Calculated properties

Within DFT (LDA), Al2NP [P3m1] is found to have a lattice parameter a of 3.448 Å, a c-axis lattice parameter of 17.12 Å, a calculated density of 2.796 g/cc, an average nearest-neighbor distance of 2.027 Å, a shortest N–X distance (X in the first shell) of 1.865 Å and a longest N–neighbour distance in the first coordination sphere of 2.045 Å.
Within DFT (PBEsol), AgMn4O8 [R-3m] is found to have an E_f of -1.5 eV per atom.
NaFeSn2O6 [C2/c] (biaxial ε∥ = +1.6%, (001) plane) was studied in MACE-MPA-0 (machine-learned potential) (remark: not the ground state), where its volume equals 15 Å³/atom.
A 2D sheet of Au3Ga3S2Se4 was studied in DFT (PBEsol), where its average nearest-neighbor distance equals 2.389 Å, its thickness d from the bottommost to the topmost atom equals 5.584 Å, its lattice parameter a equals 3.872 Å, its b lattice parameter equals 20.32 Å and its average nearest-neighbor distance at the 4-coordinate Au site equals 2.570 Å.
PdCuNiSn [Pmn21] was studied in rev-vdW-DF2, where its average DOS within approximately ±0.2 eV of the Fermi level equals 0.498 states/eV per atom.
Fe3Si [Fm-3m] was studied in r2SCAN+rVV10, where its net magnetization equals 1.5 Bohr magnetons per atom. As measured, Fe3Si (Fm-3m) has a saturation moment per atom of 1.2 μB (DO3, extrapolated to 0 K).
Within DFT (r2SCAN), ordered CdSe0.5Te0.5 [P3m1] is found to have an energy relative to the P-3m1 phase of -134.2 meV/atom.
Within r2SCAN+SOC, a 2D sheet of GeSb2Se2Te2 (+1.5% uniaxial strain along the shortest lattice vector) is found to have a calculated energy gap of 0.2 eV.
Within vdW-DF-cx, Al3B5N8 [Pmm2] (under 3 GPa) is found to have a volume of 9 Å³/atom.
W3Al [Immm] (uniaxial strain ∥ [001]: +1.2%) was studied in DFT (PBE), where its calculated energy gap equals 0.0 eV.
Within hybrid DFT (HSE06), pyrochlore lutetium hafnate is found to have a calculated energy gap of 4.3 eV.
Within DFT (PBEsol), a 2D sheet of NbMoO4 (under an in-plane biaxial strain of +1.2%) is found to have an average nearest-neighbor distance of 2.038 Å, a thickness d from the bottommost to the topmost atom of 2.357 Å, a shortest Nb–X distance (X in the first shell) of 2.053 Å and a longest Nb–neighbour distance in the first coordination sphere of 2.081 Å.